Computed values

Task: estimate the r2SCAN+rVV10 result for a Cl atom (bonded to Hf of the surface) of reacted MoO2Cl2 (split into ClMoO2 (on Hf and O) and Cl (on Hf)) on pristine monoclinic HfO₂(001) (adsorbed at a surface density of 0.95 × 10¹⁴ per cm²) (remark: the surface is metastable, as it has a lower form; other products may be lower).
Answer: chlorine–hafnium bond distance to the surface 2.36 Å and vertical position with respect to the top non-H surface atom prior to adsorption 1.7 Å